Calculated properties

compound & space group & case & theory & remark & specific surface energy [J m-2] \\
\hline
PbCu4Au3O12 & Im-3 & (110) surface & r2SCAN & - & 1.05 \\
rhombohedral Au4 Hf3 O8 & R-3m, rhombohedral & (01-12) facet & r2SCAN & - & 0.87 \\
Li2LuYTe4 & P2/m & (10-1) surface & r²SCAN+rVV10 & - & 0.59 \\
CdPd7BrF15 & R3 & (01-15) surface & r2SCAN & perhaps lowered by a distortion & 0.74 \\
cubic Mg4 Se3 Te1 & P-43m, cubic & (211) facet & r²SCAN+rVV10 & - & 0.77 \\
orthorhombic Al1 Si1 Zr1 & Cmcm, orthorhombic & (021) facet & r2SCAN & - & 1.53 \\
monoclinic In1 S4 Sb1 & P2/m, monoclinic & (101) facet & r²SCAN+rVV10 & may be polar & 0.40 \\
tetragonal Ir1 Zr2 & I4/mcm, tetragonal & (101) facet & r2SCAN & - & 1.87 \\
spinel Mg2SiO4 & - & (100) facet & r2SCAN & - & 1.64 \\
hP12-WB2 & - & (20-25) facet & r2SCAN & - & 2.50 \\
rhombohedral Al1 O3 V1 & R-3, rhombohedral & (0001) facet & r2SCAN & - & 1.87 \\
cubic Co3 Nb4 Ni1 Sn4 & P-43m, cubic & (211) facet, treated as non-magnetic & r2SCAN & - & 2.20 \\